Simulation summary

PET-OMat-S (machine-learned potential) predicts that Al3Ga4InSb8 (Pm, monoclinic) has a heat of formation of -0.13 eV/atom.
PBE predicts that CaCu5-type Ni5La (P6/mmm, hexagonal) (remark: doubtful: it includes the strain energy of another functional's geometry) has a heat of formation of -0.24 eV/atom. As measured, it has a formation enthalpy of -158.9 kJ/mol (298 K).
WC predicts that B2NP (R3m, rhombohedral) (remark: doubtful: it includes the strain energy of another functional's geometry) has a heat of formation of -0.33 eV/atom.
rSCAN predicts that Mg2CdZnO4 (Pm) (remark: doubtful: it includes the strain energy of another functional's geometry) has a heat of formation of -2.16 eV/atom.